DFT-r2SCAN predicts that Mn5S6 [P-31c] has an electrons per atom (filled shells, Mn 3d) of 5.3, a band centre from the Fermi level (filled shells, Mn 3d) of -3.37 eV, an electrons per atom (filled shells, S 3p) of 4.9 and a band centre from the Fermi level (filled shells, S 3p) of -3.66 eV.

r2SCAN+U gives BaLuFe₄O₇ [#4] an elastic constant (C44) of 47.3 GPa, an elastic constant (C55) of 32.7 GPa, an elastic constant (C66) of 48.8 GPa, an elastic constant (C15) of -6.6 GPa, an elastic constant (C25) of -1.4 GPa and an elastic constant (C35) of 2.4 GPa.

r2SCAN shifted to the HSE06 gap with spin–orbit coupling gives MgCdZn₂Te₄ [#121] a refractive index at 589 nm (across c) of 2.92 and a refractive index at 589 nm (along c) of 2.90.

DFT-r2SCAN predicts that LaAu₂ZnSi [#119] has a states at the Fermi level per eV per atom of its element (La 5d) of 0.80, a states at the Fermi level per eV per atom of its element (La 4f) of 0.10, a states at the Fermi level per eV per atom of its element (Au 5d) of 0.069, a states at the Fermi level per eV per atom of its element (Zn 3d) of 0.008 and a states at the Fermi level per eV per atom of its element (Si 3p) of 0.26.

DFT-r2SCAN predicts that Ti₄Ga₂AlGe₅ [#119] has a wavelength (dip in reflectance) of 420 nm and a reflectance (dip in reflectance) of 48 %.

r2SCAN+rVV10 predicts that Li2TlAlTe4 [I-4] has a nearest neighbours (Al–Te) of 2.62 Å, a nearest neighbours (Li–Te) of 2.73 Å and a nearest neighbours (Tl–Te) of 2.87 Å.

DFT-r2SCAN predicts that V₁₂Co [#166] has an electrons per atom (filled shells, V 3d) of 4.0, a band centre from the Fermi level (filled shells, V 3d) of -1.54 eV, an electrons per atom (filled shells, Co 3d) of 7.8 and a band centre from the Fermi level (filled shells, Co 3d) of -2.48 eV.

r2SCAN+rVV10 predicts that Cs₃RbCu₂As₂ [#6] has a mean electron effective mass of 0.42 electron masses.

DFT-r2SCAN predicts that BaZnGa3 [I4mm] has a width of hyperbolic range of 0.00 eV and a mean interband ε2 from 800 to 2500 nm of 23.

DFT-r2SCAN gives AuHfN [R-3m] a mean Bader charge (Au) of -0.59 e, a mean Bader charge (Hf) of 2.32 e and a mean Bader charge (N) of -1.73 e.

r2SCAN with spin–orbit coupling gives SrMnO₃ [#221] an orbital moments (spins along a, Mn) of -0.018 μB.

DFT-r2SCAN predicts that LaCu3Ga2 [Cmmm] (remark: metallic, and in good metals electrons carry most of the heat) has a bulk over shear modulus of 2.01, a longitudinal sound speed of 4.67 km/s, a transverse sound speed of 2.55 km/s, a mean sound speed of 2.85 km/s, a Debye temperature of 332 K and a minimum lattice thermal conductivity of 0.84 W/(m K).

r2SCAN+rVV10 gives CsBaVS₄ [#62] an electrons per atom (filled shells, S 3p) of 4.8 and a band centre from the valence band top (filled shells, S 3p) of -1.91 eV.

DFT-HSE06 gives Cu₂Te₂Se₅ [#12] a calculated band gap of 0.0 eV.

r2SCAN+rVV10 shifted to the HSE06 gap gives C₁₂H₁₇N₃O₃ [#2] a refractive index at 589 nm (at 51° from a) of 1.58, a refractive index at 589 nm (at 37° from b) of 1.86 and a refractive index at 589 nm (at 44° from a) of 2.49.

DFT-r2SCAN predicts that Cu2MgSe2 [Pnnm] has a volume of 18 Å³ per atom.

DFT-HSE06 predicts that TlPmGeBr6 [P312] (remark: 4f levels left out) has a calculated least direct gap of 4.19 eV, a calculated band gap with spin-orbit coupling of 3.69 eV and a calculated least direct gap with spin-orbit coupling of 3.93 eV.

DFT-r2SCAN gives Mg₂RhIn [#123] an interband ε2 (0.5 eV) of 41, an interband ε2 (0.75 eV) of 55, an interband ε2 (1 eV) of 45, an interband ε2 (1.25 eV) of 26, an interband ε2 (1.5 eV) of 22 and an interband ε2 (2 eV) of 15.

DFT-r2SCAN gives Y6Mg5Ga [Cmmm] a reflectance (450 nm) of 53 %, a reflectance (550 nm) of 54 %, a reflectance (633 nm) of 55 % and a reflectance (650 nm) of 55 %.

DFT-r2SCAN predicts that LaCuGa₅ [#123] has a unscreened plasma energy of free electrons of 5.85 eV, a least unscreened plasma energy over polarisations of 5.16 eV, a lowest plasmon of 13.70 eV, a plasmonic quality −ε1/ε2 at 633 nm of 0.59, a sunlight absorbed by an opaque piece of 27 % and a daylight through a 10 nm film of 16 %.

r2SCAN+rVV10 predicts that K2CdBrCl3 [Immm] has a field gradient Vzz (Br) of 20.2 ×10²¹ V/m², a field gradient's asymmetry (Br) of 0.24, a quadrupole coupling size (Br) of 150 MHz and a highest NQR line (Br) of 75.9 MHz.

DFT-r2SCAN gives Ca₆AgIn₅ [#10] a mean Bader charge (Ca) of 1.31 e, a mean Bader charge (Ag) of -1.27 e and a mean Bader charge (In) of -1.32 e.

DFT-r2SCAN gives CaIr₂GaP [#129] a states at the Fermi level of 0.39 per eV per atom.

DFT-r2SCAN gives Au₄SnBi [#216] a mean Bader basin volume (Au) of 20.1 Å³, a mean Bader basin volume (Sn) of 22.5 Å³ and a mean Bader basin volume (Bi) of 24.4 Å³.

DFT-r2SCAN gives Ba₂AgZn₄Ge₃ [#115] a wavelength (dip in reflectance) of 740 nm and a reflectance (dip in reflectance) of 48 %.

DFT-r2SCAN gives Ba₂Sr₂PdAu₂ [#12] a states at the Fermi level per eV per atom of its element (Ba 5d) of 0.73, a states at the Fermi level per eV per atom of its element (Sr 4d) of 0.58, a states at the Fermi level per eV per atom of its element (Pd 4d) of 0.058 and a states at the Fermi level per eV per atom of its element (Au 5d) of 0.029.

DFT-r2SCAN gives BaPd₂In₂ [#139] a field gradient Vzz (Ba) of -7.47 ×10²¹ V/m², a field gradient's asymmetry (Ba) of 0.00, a quadrupole coupling size (Ba) of 42.6 MHz, a highest NQR line (Ba) of 21.3 MHz, a field gradient Vzz (Pd) of 7.19 ×10²¹ V/m² and a field gradient's asymmetry (Pd) of 0.00.

DFT-r2SCAN predicts that HfZrZn₃ [#63] has a mean interband ε2 from 800 to 2500 nm of 29.

r2SCAN+rVV10 predicts that Cs₃As₂Cl₉ [#164] has a formation energy of -1.6 eV per atom.

r2SCAN+rVV10 gives Ag₆CdTe₄ [#121] an interband ε2 (3 eV) of 17 and an interband ε2 (5 eV) of 8.5.

DFT-r2SCAN gives ScPd₂In₂ [#164] a nearest neighbours (Pd–In) of 2.72 Å and a nearest neighbours (Sc–Pd) of 2.77 Å.

r2SCAN+rVV10 predicts that Rb₂Ce₂MnSe₆ [#12] has a net magnetic moment of 0.5 μB per atom.